{"compound": "hexagonal Nb2Co3Ga", "space_group": "P63/mmc", "method": "r2SCAN meta-GGA", "energy cost of the most favourable interchange of two atoms of different species [eV]": 0.33}
{"compound": "monoclinic BiIn(BO3)2", "space_group": "C2", "method": "HSE06 hybrid DFT", "net spin moment [Bohr magnetons per atom]": 0.00}
{"compound": "spinel La2CdSe4", "method": "r2SCAN+rVV10", "modulus of rigidity (G) [GPa]": 15, "E-modulus [GPa]": 41}
{"compound": "tetragonal ErMo2Al4", "space_group": "I4/mmm", "method": "r2SCAN meta-GGA", "V/N [Å^3/atom]": 17.0}
{"compound": "ZrTi6Sn4", "space_group": "R-3m", "method": "r2SCAN+rVV10", "V/N [Å^3/atom]": 19.3}
{"compound": "tetragonal Ba4Zr3TiO12", "space_group": "P4/mmm", "method": "r2SCAN meta-GGA", "density ρ [g/cc]": 6.14, "energy relative to competing phases [meV/atom]": 12, "cohesive energy [eV atom⁻¹]": 6.74}
{"compound": "Mn6Co5Ge", "space_group": "Imm2", "method": "r2SCAN meta-GGA", "largest site-resolved magnetic moment [μB]": 3.41, "magnetization [T]": 1.53, "magnitude of the spin polarization at the Fermi level [%]": 100, "energetic preference for ferromagnetism over the lowest-lying alternative ordering [meV per magnetic atom]": -100}
{"compound": "LiRh3", "space_group": "Imm2", "method": "r2SCAN meta-GGA", "density ρ [g/cc]": 9.91, "energy relative to competing phases [meV/atom]": -35, "cohesive energy [eV atom⁻¹]": 4.61, "electronic DOS g(EF) [per eV per atom]": 0.80}
{"compound": "orthorhombic BaCaTi2O6 (120) surface", "space_group": "Amm2", "method": "r2SCAN+rVV10", "surface formation energy [J m-2]": 1.46}
{"compound": "CdSiP2", "space_group": "P-4m2", "method": "r2SCAN meta-GGA", "density ρ [g/cc]": 3.96, "cohesive energy [eV atom⁻¹]": 3.31, "lab value": "CdSiP2 (chalcopyrite, I-42d): density = 4 g/cm³"}
{"compound": "orthorhombic LaPd6Cu6", "space_group": "Immm", "method": "r2SCAN meta-GGA", "net spin moment [Bohr magnetons per atom]": 0.00}
{"compound": "rhombohedral Sc2AsS", "space_group": "R-3m", "system": "interstitial H", "method": "r2SCAN meta-GGA", "binding energy of an extra hydrogen atom to the host lattice [eV]": -0.82, "partial atomic volume of a single added H atom [Å^3]": 4.0, "M_tot(host cell + one H atom) − M_tot(host cell) [μB]": 0.00}